Calculated properties

Compound & Symmetry & Case & Theory & Remark & Highest optical phonon frequency at Γ [cm^-1] \\
\hline
Al2 In4 N5 P1 & Cm & - & PET-OMAD-S (machine-learned potential) & without LO-TO splitting & 654 \\
ordered InSe$_{0.5}$S$_{0.5}$ & P-6m2 & - & PET-MAD-S 1.6+D3(BJ) (machine-learned potential) & without LO-TO splitting & 284 \\
Sn3GeO8 & Cmmm & - & MACE-MPA-0+D3(BJ) (machine-learned potential) & without LO-TO splitting & 743 \\
indium monotelluride (InTe) & - & freestanding sheet & PBEsol & without LO-TO splitting & 206 \\
TiNF & F-43m & on the lattice of HfNF & PBE+U & without LO-TO splitting & 429 \\
Ru2 Ta1 Ti1 & P4/mmm & +1% uniaxial strain along [001] & PET-OMat-S (machine-learned potential) & without LO-TO splitting & 270 \\
rock salt vanadium carbide & Fm-3m & -2% biaxial strain in the (001) plane & r2SCAN & without LO-TO splitting & 603 \\
defect chalcopyrite mercury gallium selenide & - & -0.75% uniaxial strain along [001] & PBEsol & without LO-TO splitting & 254 \\
LiCaTiH6 & F-43m & - & PET-OMat-S (machine-learned potential) & without LO-TO splitting & 1616 \\
copper silver selenide (AgCuSe) & Cmcm & +3.6% shear strain between [001] and [100] & PBEsol & without LO-TO splitting & 231 \\
molybdenum ditelluride (MoTe$_2$) & - & freestanding sheet & PET-OMAD-S (machine-learned potential) & without LO-TO splitting & 293 \\
ScLa2AlO6 & R3 & - & PBE & without LO-TO splitting & 603 \\